crystal; case; theory; remark; indium-115 quadrupolar coupling C_Q [MHz]
amorphous InGaZnO4 of low density (4.75 g/cm³); "In atom (bonded to 4 O; to 5 O without the defect; 2.62 Å from the defect) at an O vacancy holding one H (charge -1; as H on metal; the missing O was bonded to 3 In; nearest metals In at 2.0 Å, In at 2.6 Å, In at 2.9 Å, Zn at 3.1 Å and In at 3.6 Å)"; LAK on r²SCAN geometries; "such values missed their lab check, which had only other elements; a learned potential made the glass; metals trap two of the electrons, and in HSE06 such forms are almost never as stable as charge +1"; 496